Computed values

Compound; Space group; System; Method; Remark; Result
F at the coincidence interface of Ir(111) with Ti(0001); -; one solute atom per 1.02 nm², matched at 16:13 surface cells, rotated by 13.9°, Ti strained by 2.7% and 2.7%; PBEsol; "the same calculation in r2SCAN missed its lab check; an idealized interface, with no sites tried inside the Ti; the interface's composition is only metastable; a lower structure may exist; a lower, rearranged form isn't counted; the conductor would break within itself first"; Rice-Wang change in the work of separation per solute atom (negative if embrittling) (solute on the Ir fracture surface) 1.17 eV
amorphous phosphosilicate with a 1:8 phosphorus-to-silicon atom ratio (represented by Si₃₂P₄O₇₄); -; reaction P-O + H2O → P-OH + H-O of one molecule with one P-O bond, minimum over the sampled bonds of this type; r2SCAN on r2SCAN+rVV10 geometries; "the same calculation in r2SCAN+rVV10 missed its lab check on reaction energies; the glass is a bond-switching model"; reaction energy (from the free gas and the empty glass, negative if favourable) -0.62 eV
reaction Ir(EtCp)(cod)* → Ir(cyclo[CCH2CH2CHCHCH2CH2CH])(EtCp)* + H* on Ir(111) precovered with 1.2 (EtCp) per nm²; -; 1.61 nm² cell, cod: 1,5-cyclooctadiene; r2SCAN+rVV10//rev-vdW-DF2; "the same calculation in rev-vdW-DF2 missed its lab check on clean surfaces' barriers; it binds differently on the clean surface"; energy of the transition state less that on the clean surface, both relative to the gas 0.24 eV
gaseous TiCp2HCl; -; -; PBE0-D3(BJ); -; "dipole moment 3.58 D; HOMO energy -6.60 eV; theoretical HOMO-LUMO gap 4.76 eV; zero-point energy 471.4 kJ/mol; standard entropy at 298 K 432 J/(mol K); harmonic wavenumber of the strongest infrared band 817 cm-1"
clean Ru(0001); -; reaction H2 → H* + H*, surface cell area 1.01 nm²; r2SCAN+rVV10; not checked against measurements; reaction energy (from the separated reactants to the adsorbed products) -1.38 eV
an isolated pair of neutral B and Sn atoms; -; lowest electronic state found, spin-unrestricted; scalar-relativistic r2SCAN; -; "expectation value of S² (0.9 Å apart) 0.76; expectation value of S² (1 Å apart) 0.76; expectation value of S² (1.1 Å apart) 0.76; expectation value of S² (1.2 Å apart) 0.76; expectation value of S² (1.3 Å apart) 0.76; expectation value of S² (1.4 Å apart) 0.76"
freestanding (111)-oriented HfO₂ thin film 8 cation layers thick, cut from the ferroelectric orthorhombic Pca2_1 phase; -; top and bottom surfaces each with 4 adsorbed H₂O per 45 Å² cell, polar direction c; r2SCAN+rVV10; not checked against measurements; "mean bond length in cation layer 1 (counted from the polarization's positive face) 2.117 Å; mean bond length in cation layer 2 (counted from the polarization's positive face) 2.122 Å; mean bond length in cation layer 3 (counted from the polarization's positive face) 2.122 Å; mean bond length in cation layer 4 (counted from the polarization's positive face) 2.122 Å; mean bond length in cation layer 5 (counted from the polarization's positive face) 2.122 Å; mean bond length in cation layer 6 (counted from the polarization's positive face) 2.122 Å"
Ni(111) with an adlayer of O atoms; -; supercell area of 0.85 nm²; rev-vdW-DF2; not checked against measurements; "mean formation energy per adsorbate (15.3 per nm², against O2(g)) -1.48 eV; mean formation energy per adsorbate (16.5 per nm², against O2(g)) -1.31 eV"
N_O in a-In₂O₃; -; on a fourfold-coordinated O site with In neighbors at 2.06, 2.13, 2.21 and 2.44 Å in the defect-free host; HISS; "a learned potential made the glass; not checked against measurements, and a related check on crystals missed; one site in one model"; reaction energy of filling the O vacancy (negative if favourable) (from ½N2, charge 0 when empty and -1 when filled, Fermi level at the conduction band minimum) 0.44 eV
gadolinium-doped ZrO₂ in the polar Pca2_1 phase, Gd on 6.25% of cation sites with compensating V_O on 1.56% of O sites; -; (111) epitaxial film, +1% biaxial strain, alloy modeled by one Zr₃₀Gd₂O₆₃ SQS; r2SCAN+rVV10; not checked against measurements; "mean static permittivity (at fixed strain) 28.3; static permittivity normal to the film (at fixed strain) 27.3; mean optical permittivity 4.97; static permittivity along the long axis a (at fixed strain) 22.0; static permittivity along b (at fixed strain) 28.4; static permittivity along the polar axis c (at fixed strain) 34.5"
electron-induced heterolytic cleavage HONO → NO₂⁺ + H⁻ in the gas phase; -; parent molecule: nitrous acid; B2GP-PLYP-D3(BJ)//ωB97X-D3(BJ); not checked against measurements; thermochemical threshold energy at 0 K 12.09 eV
Ta(NH)F* dissociation to Ta(NH)* + F* over ε-TaN(10-11) with N termination; -; -; rev-vdW-DF2; -; "Ta-F distance in the transition state (breaking bond) 2.74 Å; magnitude of the transition state's imaginary frequency (rigid slab) 137 cm-1; net Bader charge on the adsorbate in the transition state -0.83 e; zero-point correction to the forward barrier -0.03 eV"
H2O adsorbed on Si-terminated Mo3Si(110); -; -; r2SCAN+rVV10//rev-vdW-DF2; the same calculation in rev-vdW-DF2 missed its lab check; adsorption energy (negative if bound) -0.70 eV
the gas-phase ion-pair formation e⁻ + SiH2(NHtBu) → SiH(NHtBu)⁺ + H⁻ + e⁻; -; -; PBE0-D3(BJ)//ωB97X-D3(BJ); not checked against measurements; thermochemical threshold energy at 0 K 9.39 eV
α-cristobalite SiO2(101) with 4.9 single silanols per nm²; -; "etch step (*CH2)2(*O)SiF + H(g) → (*CH2)(*O)SiHF + *CH2• (H• breaking the Si-C back bond, from the Si side; CH2 in place of two of the site's O neighbours), 1.63 nm² cell"; HSE06-D3(BJ)//r2SCAN+rVV10; "this method missed its lab check on barriers; semilocal DFT tends to lower or remove radicals' barriers"; "activation barrier (from the adsorbed state) 0.77 eV; transition-state energy (relative to the separated reactants) 0.74 eV; reverse barrier 0.48 eV; overall barrier (largest rise from any state to a later one) 0.77 eV"
L12 Al₃Sc; -; silicon substituting for aluminum (Si(Al)); RPBE; not checked against measurements; "relaxation volume -3.4 Å³; slope of the formation energy with tensile biaxial strain in the (001) plane (minimum over orientations) 20 meV/%; slope of the formation energy with tensile biaxial strain in the (001) plane (maximum over orientations) 43 meV/%; slope of the formation energy with tensile strain under uniaxial stress along [100] (minimum over orientations) -1 meV/%; slope of the formation energy with tensile strain under uniaxial stress along [100] (maximum over orientations) 18 meV/%"
manganese-doped ZrO₂ in the polar Pca2_1 phase, Mn on 6.25% of cation sites with compensating V_O on 3.12% of O sites; -; σ = 0, Zr₃₀Mn₂O₆₂ SQS (one configuration), homogeneous P reversal through P4_2/nmc; LDA; not checked against measurements; "energy of the reversed state relative to the start, with the dopants left in place 16.1 meV per formula unit; spontaneous polarization (half the charge switched along c) 47.5 μC/cm²"
clean Cu(111); -; "reaction RuO4 → RuO3* + O* at a full inhibitor layer of 1,3-dimethylimidazol-2-ylidene (bound by IMe → C5H7N2* + ½ H2; 3.4 per nm²), 1.48 nm² supercell, gas pressure 10 Pa"; transition-state theory on optB88-vdW//r2SCAN+rVV10; "not checked against measurements; the inhibitors move aside, over an unknown barrier; with estimated vibrations"; "Arrhenius activation energy of the reaction from the adsorbed state (250 °C) 0.96 eV; log10 of the rate constant of the reaction from the adsorbed state in s⁻¹ (250 °C) 3.9; log10 of the reverse rate constant in s⁻¹ (250 °C) 7.2; log10 of the forward rate per site in s⁻¹, ignoring the reverse reaction (250 °C) 3.7"
reaction GeH(CF₃)(g) + e⁻ → GeH⁺(g) + CF₃(g) + 2e⁻; -; -; r2SCAN-D4//ωB97X-D3(BJ); not checked against measurements; thermochemical threshold energy at 0 K 10.50 eV
an O vacancy holding two H in amorphous In-Zn oxide (In:Zn = 1:5); -; mean over sites; HISS; "a learned potential made the glass; not checked against measurements; in r2SCAN it would probably ionise first at some sites; a larger cell would probably lower r2SCAN's barrier at most sites"; lowest single-hop barrier (charge 0, from two H on metals to H2) 1.67 eV
gas-phase dissociative ionization e⁻ + BeMe2 → BeMe⁺ + CH3 + 2 e⁻; -; -; ωB97M-V//ωB97X-D3(BJ); not checked against measurements; thermochemical threshold energy at 0 K 11.77 eV
bare AlN(10-10); -; "C atom (in C3H9Si; bonded to 3 H and Si, and to Al of the surface) of reacted SiMe4 (split into C3H9Si (on Al and N) and CH3 (on Al)), coverage 1.08 per nm²"; PBEsol ΔSCF on r2SCAN+rVV10 geometries; "not checked against measurements; other products may be lower"; core-level C 1s binding-energy shift (relative to C bonded to 3 H and Si in gaseous SiMe4) 0.04 eV
N DB with two Si back bonds near the Si₃N₄/(111) Si interface; -; at a depth of 0.8 Å in amorphous Si₃N₄ from interface 1; HSE06; "one site in one model; one charge is only metastable; the glass itself may hold the carrier; a nearby site is lower; a lower state of another sort isn't counted; this method missed its lab check"; "transition level above valence band of Si (+1/0) -0.88 eV; transition level below conduction band of Si (+1/0) 2.00 eV; transition level above valence band of amorphous Si3N4 (+1/0) 0.61 eV; transition level below conduction band of amorphous Si3N4 (+1/0) 3.83 eV"
ZnO; -; silver-hydrogen pair (Ag(Zn)–Hᵢ), charge 0, Cs symmetry, local vibrational mode: the highest of 4, mainly a stretch of O-H; PBEsol at r2SCAN's lattice; -; harmonic wavenumber 3200 cm-1
amorphous InGaZnO4 of low density (4.75 g/cm³); -; "In atom (bonded to 5 O; 3.08 Å from the defect) at an O vacancy holding one H (charge -1; as H on metal; the missing O was bonded to 1 Ga and 2 Zn; nearest metals Ga at 1.8 Å, Zn at 2.3 Å, Zn at 2.7 Å, In at 3.1 Å and Ga at 3.8 Å)"; r2SCAN; "not checked against measurements; a learned potential made the glass; metals trap two of the electrons, and in HSE06 such forms are almost never as stable as charge +1; without the cell's charged background, about 0.2 eV higher per unit of positive charge; with the core hole its sign may differ"; "initial-state In 1s binding-energy shift (relative to its element's mean in the defect-free film) 0.30 eV; initial-state In 1s binding-energy shift (relative to the same atom without the defect) 0.22 eV"
amorphous indium zinc oxide with an atomic In:Zn ratio of 1:3; -; "In atom (bonded to 6 O; 2.66 Å from the defect) at interstitial H (charge +1; as a hydroxyl; nearest metals Zn at 2.4 Å, Zn at 2.4 Å, Zn at 2.4 Å, In at 2.5 Å and In at 2.7 Å)"; r2SCAN; "such values missed their lab check, which had only other elements; a learned potential made the glass; the sign means little, as η is near 1"; "quadrupole coupling C_Q of ¹¹⁵In 140 MHz; field-gradient asymmetry η 0.90"
gas-phase dissociation Te(NHMe)2 → Te(NHMe) + NHMe; -; -; r2SCAN-D4//ωB97X-D3(BJ); not checked against measurements; bond dissociation energy at 0 K 1.79 eV
HfSi₂; Cmcm, #63; native hafnium interstitial (Hfᵢ), most stable open-site configuration found, dumbbells excluded; RPBE + dilute-defect thermodynamics with r2SCAN vibrations; not checked against measurements; "log10 of the equilibrium concentration per lattice site at 400 °C (stoichiometric crystal) -38.9; log10 of the equilibrium concentration per lattice site at 400 °C (0.2 at.% excess Hf) -33.9; log10 of the equilibrium concentration per lattice site at 400 °C (0.2 at.% excess Si) -41.4"
gaseous CH2=NH; -; name: methanimine; binary-encounter-Bethe (BEB) theory on Hartree-Fock orbitals with an ωB97M-V threshold; -; peak total electron-impact ionization cross section 4.69 Å²
wurtzite AlN(0001) sandwiched between short-circuited N-terminated WN(0001) electrodes; -; 8 cation layers thick, NiAs-type WN strained to match the film, abrupt interfaces, single domain; spin-polarized r2SCAN+rVV10 on geometries relaxed without spin; "the same calculation in r2SCAN+rVV10 missed its lab check; an electrode reconstructed; sensitive to spin; includes any change in the interface's bonding"; change in the electron barrier on polarization switching (pointing away from the electrode minus toward it) -0.25 eV
amorphous SrTiO3; -; reaction Sr-O + H2O → Sr-OH + H-O of one molecule with one Sr-O bond, at one 2.63 Å bond picked for a low transition state, with the attacked Sr bonded to 7 O, and the leaving O to 1 Ti and 3 Sr at angles of 90°, 118° and 145° to the bond, in the product; r2SCAN+rVV10; "a learned potential made the glass; other bonds change too; the attacked bond doesn't fully break"; "Bader charge of the attacked Sr 1.62 e; Bader charge of the leaving O -1.36 e; Bader charge of the molecule's O -1.37 e; Bader charge of the transferred H 0.61 e"
Y₂O₃ (bixbyite), (111) surface, no adsorbates; -; top Y atom (originally bonded to 5 O) carrying 3 Cl and 1 NH3 (the surface has 3 H on its O atoms), 1.94 nm² supercell; r2SCAN+rVV10; a state may be metastable; "Bader charge of the Y atom 2.17 e; total Bader charge of the ligands -2.38 e; outward displacement of the Y atom 0.84 Å; length of the Y atom's shortest bond to the surface 2.06 Å; number of the Y atom's remaining bonds to the surface 3"